{"compound": "BaSrTi2O6", "space_group": "P4mm", "system": "-2% biaxial strain in the (110) plane", "method": "PBEsol", "strain energy [meV/atom]": 10.04, "average in-plane stress (tensile positive) [GPa]": -6.640}
{"compound": "Ta5W3", "space_group": "Im-3m, #229", "method": "PBE", "density of states within about 0.2 eV of the Fermi energy [states/eV per atom]": 0.939}
{"compound": "β-diniobium nitride", "method": "LDA", "unit cell dimension a [angstrom]": 5.236, "lattice constant c [angstrom]": 4.923, "density [g/cm3]": 8.516, "average nearest-neighbor distance ⟨d_NN⟩ [angstrom]": 2.135, "min. N–1NN distance [angstrom]": 2.134, "maximum distance from N to its first-shell neighbors [angstrom]": 2.138, "experimental value": "a = 5.267, c = 4.988 Å (β); Nb2N (hexagonal close-packed, P63/mmc): density 8.08 g/cm³ (pycnometry)"}
{"compound": "GeS4Sb2", "space_group": "I-4m2, #119", "system": "at p = 1.5 GPa", "method": "SevenNet-l3i5 (machine-learned potential)", "cell volume per atom [Å^3/atom]": 23.2}
{"compound": "GeC", "space_group": "P3m1", "method": "revTPSS", "computed band gap E_g [eV]": 1.91}
{"compound": "C8NbSi7", "space_group": "P3m1, #156", "method": "PET-OMAD-S (machine-learned potential)", "formation energy per atom [eV atom⁻¹]": -0.16}
{"compound": "AuCa6N2Si", "space_group": "Fm-3m, #225", "method": "PBEsol", "density of states within about 0.2 eV of the Fermi energy [states/eV per atom]": 0.582, "shear modulus (VRH average) [GPa]": 40.56, "Hill-averaged Young's modulus [GPa]": 99.49, "second-order elastic constant C11 [GPa]": 116.2, "second-order elastic constant C12 [GPa]": 32.89, "second-order elastic constant C44 [GPa]": 39.85}
{"compound": "Al5GaN6", "space_group": "P31m", "system": "-3% uniaxial strain along [0001]", "method": "PET-OMat-S (machine-learned potential)", "strain energy [meV/atom]": 10.09, "axial stress under uniaxial loading (tensile positive) [GPa]": -9.476}